First-principles data

r2SCAN predicts that rock-salt vanadium nitride has a DOS near E_F (about ±0.2 eV) of 0.838 states/eV per atom and an avg. Fermi velocity v_F of 4.386 10⁵ m/s. LDA gives Ag3Sb (Pmm2) (+3% shear strain between [001] and [010]) a DOS near E_F (about ±0.2 eV) of 0.271 states/eV per atom, an avg. Fermi velocity v_F of 9.820 10⁵ m/s, a ΔE vs. the undeformed cell of 1.644 meV per atom and a τ_shear of 0.958 GPa. rev-vdW-DF2 gives NiSnS3 (R3m) a DOS near E_F (about ±0.2 eV) of 0.498 states/eV per atom. PBEsol gives orthorhombic Al₃Cu₂Ru (#42) a DOS near E_F (about ±0.2 eV) of 0.440 states/eV per atom. PBE gives tetragonal lead iron tantalate (Pb₂FeTaO₆) (#123) (remark: doubtful: the average over energy may be far from the value at the Fermi level itself, and can even change the other way) a DOS near E_F (about ±0.2 eV) of 0.267 states/eV per atom and a spin polarization near the Fermi level of -52.48 %. r2SCAN gives nickeline (nickel arsenide) (#194) (under 2.5 GPa) a DOS near E_F (about ±0.2 eV) of 0.515 states/eV per atom and an avg. Fermi velocity v_F of 5.766 10⁵ m/s. PBE gives rhombohedral AuPd (#166) ((10-10) in-plane biaxial strain of +3.6%, no out-of-plane cell relaxation) (remark: doubtful) a DOS near E_F (about ±0.2 eV) of 0.708 states/eV per atom. LAK gives tetragonal Ta₂CaSrO₆ (#123) a DOS near E_F (about ±0.2 eV) of 0.249 states/eV per atom. LDA gives tetragonal ZrTiC₂ (#123) a DOS near E_F (about ±0.2 eV) of 0.159 states/eV per atom. r2SCAN+D3(BJ) predicts that GaAlPSb (R3m) (on the lattice of GaAlAsSb) (remark: doubtful) has a DOS near E_F (about ±0.2 eV) of 0.022 states/eV per atom. PBEsol gives AgPd3Zn4 (R-3m) a DOS near E_F (about ±0.2 eV) of 0.372 states/eV per atom. rSCAN gives monoclinic SnNbSe₂Te₂ (#10) (constrained to the NbPtSe₂Te₂ lattice) a DOS near E_F (about ±0.2 eV) of 0.389 states/eV per atom. WC gives orthorhombic VTi₃Si₄ (#47) a DOS near E_F (about ±0.2 eV) of 0.621 states/eV per atom. r2SCAN predicts that trigonal VScCl₆ (#162) has a DOS near E_F (about ±0.2 eV) of 0.681 states/eV per atom, a spin polarization near the Fermi level of 100 % and a maximum spin magnetic moment on a single atom of 1.708 μB. In the lab, unstrained CrSb (B8_1 (NiAs type), P63/mmc) shows an ordered moment of 2.7 μB (for Cr, given as 2S, below Neel point, neutron diffraction). PBE+rVV10L gives NiAs-type chromium antimonide (under uniaxial strain of +1% in the [11-20] direction) a DOS near E_F (about ±0.2 eV) of 0.563 states/eV per atom, an avg. Fermi velocity v_F of 4.622 10⁵ m/s, a spin polarization near the Fermi level of 31.97 % and a maximum spin magnetic moment on a single atom of 2.863 μB. PBEsol predicts that orthorhombic Au₃La₂Sb (#25) (+0.5% (001) biaxial strain) has a DOS near E_F (about ±0.2 eV) of 0.540 states/eV per atom. LDA predicts that fluorite-type CuAl₂ ((001) in-plane biaxial strain of -3%, no out-of-plane cell relaxation) has a DOS near E_F (about ±0.2 eV) of 0.270 states/eV per atom, an avg. Fermi velocity v_F of 11.31 10⁵ m/s, a ΔE vs. the undeformed cell of 22.06 meV per atom and a half-trace of the in-plane stress tensor (compression negative) of -8.401 GPa. PBEsol gives tetragonal Fe₂CrHf (#123) (under uniaxial strain of -2.4% in the [001] direction) a DOS near E_F (about ±0.2 eV) of 1.166 states/eV per atom, an avg. Fermi velocity v_F of 1.971 10⁵ m/s, a ΔE vs. the undeformed cell of 5.603 meV per atom and an applied uniaxial stress (σ > 0 for tension) of -5.528 GPa. rSCAN gives a sheet of Sn2Se3Te (on the lattice of W2Se3Te) a DOS near E_F (about ±0.2 eV) of 0.321 states/eV per atom. r2SCAN gives rhombohedral Sc₄Te₂Se (#166) a DOS near E_F (about ±0.2 eV) of 0.904 states/eV per atom. PBE predicts that BaSr3 (Fm-3m) has a DOS near E_F (about ±0.2 eV) of 1.376 states/eV per atom, an avg. Fermi velocity v_F of 2.338 10⁵ m/s, a VRH shear modulus G of 10.99 GPa, an E_Hill of 27.19 GPa, an elastic constant C11 of 26.08 GPa and an elastic constant C12 of 12.84 GPa. rev-vdW-DF2 predicts that V2OTeI2 (P4mm) (at 2 GPa) has a DOS near E_F (about ±0.2 eV) of 0.793 states/eV per atom. revTPSS gives tetragonal Al₃Pt (#123) a DOS near E_F (about ±0.2 eV) of 0.326 states/eV per atom and an avg. Fermi velocity v_F of 8.419 10⁵ m/s. LAK predicts that L12 Ga₃Lu has a DOS near E_F (about ±0.2 eV) of 0.362 states/eV per atom.